Simulation summary

Zn-Nb co-doped h-BN-like GaN (8.33% Zn, 4.17% Nb of cation sites), constrained to be planar, σ = 0, single SQS configuration, Ga₄₂Zn₄Nb₂N₄₈ | r2SCAN+rVV10 (remark: not checked against measurements) | energy above the wurtzite phase 413.0 meV per formula unit
zinc blende GaN with Sc on 25% of the cation sites, stress-free, one quasi-random Ga36Sc12N48 cell | HSE06 on r2SCAN+rVV10 geometries (remark: not checked against measurements) | energy above the wurtzite phase 21.7 meV per formula unit
Mg/Ta co-doped rocksalt GaN with 33.3% Mg and 16.7% Ta on the cation sites, σ = 0, single SQS configuration, Ga₂₄Mg₁₆Ta₈N₄₈ | DFT-r2SCAN (remark: the same calculation in r2SCAN+rVV10 missed its lab check) | energy above the wurtzite phase 258.0 meV per formula unit
zinc blende AlN with Hf on 6.25% of the cation sites and compensating vacancies on 2.08% of the cation sites, stress-free, one quasi-random Al44Hf3N48 cell | DFT-r2SCAN (remark: not checked against measurements) | energy above the wurtzite phase 63.1 meV per formula unit
Mg/Hf co-doped rocksalt Al₀.₆₇Sc₀.₃₃N with 2.08% Mg and 2.08% Hf on the cation sites, σ = 0, single SQS configuration, Al₃₀Sc₁₆HfMgN₄₈ | DFT-PBEsol (remark: the same calculation in r2SCAN+rVV10 missed its lab check) | energy above the wurtzite phase 18.2 meV per formula unit
Ga-substituted Al₀.₈₃Sc₀.₁₇N in the zinc blende structure, with a Ga cation site fraction of 50%, σ = 0, single SQS configuration, Ga₂₄Al₁₆Sc₈N₄₈ | r2SCAN+rVV10 (remark: not checked against measurements) | energy above the wurtzite phase 47.1 meV per formula unit
sodium-substituted zincblende Zn₀.₆₇Mg₀.₃₃O with a cation-site dopant fraction of 4.17% balanced by vacancies at 2.08% of the oxygen positions, σ = 0, single SQS configuration, Zn₃₀Mg₁₆Na₂O₄₇ | DFT (LDA) (remark: not checked against measurements) | energy above the wurtzite phase 31.0 meV per formula unit
rock salt Zn0.67Mg0.33O with Be on 16.7% of the cation sites, stress-free, one quasi-random Zn24Mg16Be8O48 cell | HSE06 on r2SCAN+rVV10 geometries (remark: the same calculation in r2SCAN+rVV10 missed its lab check) | energy above the wurtzite phase 175.0 meV per formula unit